DFT results

| Formula | Symmetry | Case | Method | Remark | Result | measured |
|---|---|---|---|---|---|---|
| tetragonal NpMn2Si2 | I4/mmm | - | MVS | doubtful | electronic DOS in a window of about ±0.2 eV centered on the Fermi energy 0.607 states/eV per atom; DOS spin polarization near EF 1.67 %; largest on-site spin moment 3.494 Bohr magnetons | - |
| monoclinic Ta3PdSi3 | C2/m | - | DFT-PBEsol | - | formation energy from the elements -0.52 eV atom⁻¹ | - |
| tetragonal Ta8In | I4/mmm | - | PET-OMat-S (machine-learned potential) | doubtful: the cell is unstable against strain in DFT | bulk modulus K 168 GPa | - |
| monoclinic TiWAl6 | C2/m | - | DFT (LDA) | - | electronic DOS in a window of about ±0.2 eV centered on the Fermi energy 0.246 states/eV per atom | - |
| trigonal CoIn4Cu5 | P3m1 | - | DFT (LDA) | doubtful | DOS spin polarization near EF -37.83 % | - |
| CsCl-type TaMo | - | - | DFT (r2SCAN) | - | atomic volume 16.6 Å³/atom | - |
| tetragonal CaCoAs2 | P4/nmm | 6 GPa | hybrid DFT (HSE06) | - | computed band gap 0.00 eV | - |
| orthorhombic BaCr3O4 | Cmmm | - | DFT (r2SCAN) | not the ground state | atomic volume 15.9 Å³/atom | - |
| Cr4CoRh | F-43m | - | DFT (r2SCAN) | - | atomic volume 11.7 Å³/atom | - |
| rock-salt potassium bromide | Fm-3m | ε_[111] = +1.5%, uniaxial | hybrid DFT (HSE06) | - | computed Eg (direct) 5.514 eV | unstrained KBr (Fm-3m): band gap = 7.5 eV |
| trigonal Sn2GeSeTe2 | P3m1 | ε_biax = -3% in the (0001) plane | DFT (LDA) | - | computed band gap 0.00 eV | - |
| Fe6CSi2 | P-62m | spins ferromagnetic | DFT-PBEsol | - | electronic DOS in a window of about ±0.2 eV centered on the Fermi energy 0.889 states/eV per atom; DOS spin polarization near EF -54.91 %; largest on-site spin moment 2.069 Bohr magnetons | - |
| monoclinic ordered Cd2Ge0.5Si0.5O4 | P2/m | same cell size and shape as Cd4SnSiO8 | evGW@r2SCAN | - | computed band gap 2.01 eV | - |
| tetragonal N (nitrogen) | P42/mnm | - | HSE06+D3(BJ) | - | conduction-band effective mass 1.12 m_e | - |
| monoclinic TiZn2Al5 | C2/m | under biaxial strain of +2% in the (010) plane, other dimensions fixed | DFT (r2SCAN) | - | electronic DOS in a window of about ±0.2 eV centered on the Fermi energy 0.306 states/eV per atom; strain energy per atom 8.248 meV/atom; mean biaxial stress (tension positive) 3.938 GPa | - |
| tetragonal HfZrTaO6 | I4mm | - | DFT (r2SCAN) | - | formation energy from the elements -3.37 eV atom⁻¹ | - |
| cubic Rb3TaSe4 | I-43m | - | optB86b-vdW | - | computed band gap 2.11 eV | - |
| hexagonal ZnTe (zinc telluride) | P6422 | ε_biax = -1% in the (10-10) plane | SG4 | - | computed band gap 0.50 eV | unstrained ZnTe (F-43m): band gap = 2.26 eV (298 K) |
| trigonal PbCdSnTe3 | P3m1 | ε_biax = +1.2% in the (0001) plane | DFT (r2SCAN) | - | strain along the (0001) plane normal -1.297 % | - |
| CuAu-ordered In0.5Ga0.5Sb | - | - | DFT-PBEsol | - | atomic volume 31.5 Å³/atom | - |
| cubic CrMn3 | Pm-3m | - | DFT (r2SCAN) | - | atomic volume 10.7 Å³/atom | - |
| rhombohedral CoCuSn6 | R-3 | - | DFT-PBEsol | - | lowest optical phonon frequency at Γ (imaginary shown as negative) 33.68 cm^-1 | - |
| monoclinic Pd8AgAu | P2/m | - | hybrid DFT (HSE06) | - | electronic DOS in a window of about ±0.2 eV centered on the Fermi energy 1.102 states/eV per atom | - |
| CdMn2O4 | Imma | - | DFT-PBEsol | - | atomic volume 11.4 Å³/atom | - |